Calculations on MgIr2O6 (P321) with r²SCAN yield a chroma of 6, a CIELAB L* of 59, an a* of 6, a color coordinate b* of 0.0, a minimum principal-axis plasma energy ħω_p,min of 0.78 eV and a ratio of the two largest principal plasma energies (smaller/larger) of 0.91.
With r²SCAN, we obtain for Ta₂Zn₃Al₁₄Ge (R3̄m) a chroma of 2, a color coordinate b* of 2, a minimum principal-axis plasma energy ħω_p,min of 2.96 eV, a −ε′/ε″ (633 nm) of 1.37, a polarization-dependent reflectance difference (633 nm) of 2 points and a mean interband contribution to Im ε between 800 and 2500 nm of 125.2.
With r²SCAN, we obtain for Ba₂VMoO₆ (Fm3̄m) a chroma of 43, a CIELAB L* of 30, an a* of 40, a color coordinate b* of -17, a solar absorptance of a flat surface of 53 % and a T_vis (daylight, 200 nm thick film) of 80 %.
Calculations on Al₂IrO₆ (P4₂/mnm) with r²SCAN yield a chroma of 12, a CIELAB L* of 74, an a* of -7, a color coordinate b* of 10, a solar absorptance of a flat surface of 62 % and a T_vis (daylight, 10 nm thick film) of 40 %.
With r²SCAN, we obtain for C14 TaMn₂ a chroma of 3, a CIELAB L* of 81, an a* of -1, a color coordinate b* of 3, a minimum principal-axis plasma energy ħω_p,min of 1.61 eV and a ratio of the two largest principal plasma energies (smaller/larger) of 0.85.
With r2SCAN+rVV10, we obtain for TiSCl (Pmmn) a chroma of 10, a CIELAB L* of 51, an a* of -7, a color coordinate b* of -7, a minimum principal-axis plasma energy ħω_p,min of 0.26 eV and a ratio of the two largest principal plasma energies (smaller/larger) of 0.40.
Calculations on SrMgCoH₆ (P4/nmm) with r²SCAN yield a chroma of 17, a CIELAB L* of 43, an a* of 7, a color coordinate b* of 16, a minimum principal-axis plasma energy ħω_p,min of 1.00 eV and a ratio of the two largest principal plasma energies (smaller/larger) of 0.98.
With r²SCAN, we obtain for BaLaVMoO6 (F-43m) a chroma of 16, a CIELAB L* of 51, an a* of 9, a color coordinate b* of 14, a minimum principal-axis plasma energy ħω_p,min of 1.21 eV and a ratio of the two largest principal plasma energies (smaller/larger) of 0.28.